Computed values

Crystal & Space group & Case & Functional & Remark & m$_e$* [m0] & experiment \\
\hline
nitrogen (N) & P4$_2$/mnm & at 2 GPa & r2SCAN+D3(BJ) & - & 1.01 & - \\
V$_4$Co$_5$Bi$_5$ intermetallic & I$\bar{4}$ & lattice parameters set to V$_4$Co$_5$Sb$_5$ values & DFT (PBEsol) & - & 1.06 & - \\
Na2LaSbSe4 & P2/m & - & WC & - & 0.23 & - \\
stibnite antimony trisulfide & - & - & r2SCAN+D3(BJ) & - & 0.41 & - \\
BeMg3S2Se2 & R3m & - & DFT (PBEsol) & - & 0.24 & - \\
silicon diselenide (SiSe$_2$) & P$\bar{3}$m1 & (0001) in-plane biaxial strain of +1.5% & PBEsol+D3(BJ) & - & 0.33 & - \\
GeSiO$_4$ & Fdd2 & uniaxial strain ∥ [001]: +1.5% & GLLB-SC & - & 0.55 & - \\
C$_4$H$_{10}$N$_2$O$_4$ & Pccn & (010) in-plane biaxial strain of +2% & r2SCAN+D3(BJ) & - & 2.90 & - \\
Cs4CdZnGe2 & C2/m & on the lattice of Cs4CdZnPb2 & DFT (r2SCAN) & - & 0.20 & - \\
TlPbCl3 & Pnma & - & DFT (PBEsol) & doubtful & 0.47 & - \\
C$_{14}$H$_8$Se$_2$ & P2$_1$/c & (100) in-plane biaxial strain of +1% & HSE06+D3(BJ) & - & 2.02 & - \\
Y$_2$S$_2$Se & Immm & - & hybrid DFT (HSE06) & - & 0.43 & - \\
PtLaSbO$_6$ & P312 & - & DFT (PBEsol) & doubtful & 1.51 & - \\
mercurous azide (HgN$_3$) & P2$_1$/c & - & r2SCAN+D3(BJ) & - & 1.59 & - \\
beta-Si3N4 & P63/m & -0.8% uniaxial strain along [0001] & DFT (PBEsol) & - & 0.50 & Si3N4 (amorphous): electron mass = 0.5 m_e (film, approximate value) \\
cesium cadmium iridium chloride CsCdIrCl$_6$ & P312 & lattice parameters set to CsMgIrCl$_6$ values & hybrid DFT (HSE06) & doubtful & 1.89 & - \\